crystal; case; theory; remark; defect level (+2/+1) above EV of a-HfO₂ [eV]; defect level (+1/0) above EV of a-HfO₂ [eV]; defect level (0/-1) above EV of a-HfO₂ [eV]
missing O atom with N added, near the boundary of amorphous HfO₂ on amorphous SiO₂; 2.0 Å from interface 1 on the amorphous HfO₂ side; HSE06; "one site in one model; a metastable level; this method missed its lab check"; 1.52; 1.83; 1.18